We ran r²SCAN on a Ca atom occupying a Ga lattice site neighboring a Li atom occupying a Ga lattice site in monoclinic Ga2O3 (charge -1, on the Ga site with 4 O at 1.84 to 1.87 Å and the Ga site with 6 O at 1.94 to 2.07 Å, atom: Ca with 7 O at 2.16 to 2.89 Å, part of the defect) and found that its ground-state q_Bader(Ca) is 1.58 e. When one Ca atom on free-standing monolayer GaS with one S vacancy in the upper face (where it lands from above) is calculated with r²SCAN+rVV10, the Bader charge of Ca is 1.49 e, the atomic moment of calcium by Hirshfeld analysis is 0.00 μB, the total spin magnetic moment is 0.0 μB, the closest Ca–S distance is 2.56 Å and the closest Ca–Ga distance is 2.85 Å.